Calculated properties

Within AM05+U, Bi substituting for Se in chalcopyrite CuBSe2 (with 25% bismuth) is found to have a calculated widest band gap in the vicinity of the Fermi level of 0.625 eV and a calculated electronic gap between occupied and empty levels of 0.000 eV.
Within RS-DDH, a neutral O interstitial in Pm2O3 [P-3m1] (30-atom cell) (remark: 4f levels left out) is found to have a calculated widest band gap in the vicinity of the Fermi level of 5.643 eV and a calculated electronic gap between occupied and empty levels of 5.643 eV.